Computed values

compound  system  method  remark  result
amorphous oxide of In and Zn in the atomic ratio 1:2  Zn atom (bonded to 5 O at 1.89 to 2.40 Å), non-defective cell, melt-quench realization 4  r²SCAN with semicore states  such values missed their lab check; a learned potential made the glass  zinc-67 quadrupolar coupling C_Q -29.4 MHz
amorphous oxide of Ga and Zn in the atomic ratio 1:2  Zn atom (bonded to 4 O at 1.93 to 2.08 Å), non-defective cell, melt-quench realization 6  r²SCAN with semicore states  such values missed their lab check; a learned potential made the glass  zinc-67 quadrupolar coupling C_Q 26.3 MHz
amorphous oxide of Ga and Zn in the atomic ratio 1:1  Zn atom (bonded to 4 O at 1.90 to 2.14 Å), non-defective cell, melt-quench realization 7  r²SCAN with semicore states  such values missed their lab check; a learned potential made the glass  zinc-67 quadrupolar coupling C_Q -31.5 MHz
amorphous In-Zn oxide (In:Zn = 1:5)  Zn atom (neighbours O at 1.98, 1.99 and 2.01 Å; H at 1.66 Å; nearest metal Zn at 2.69 Å; 1.66 Å from the defect) at an O vacancy holding two H (charge +2; as one H on metal and a hydroxyl; the missing O was bonded to 4 Zn; nearest metals Zn at 1.9 Å, Zn at 2.0 Å, Zn at 2.2 Å, Zn at 2.4 Å and Zn at 2.7 Å)  DFT (r2SCAN)  such values missed their lab check; a learned potential made the glass  zinc-67 quadrupolar coupling C_Q 11.1 MHz; EFG tensor asymmetry 0.53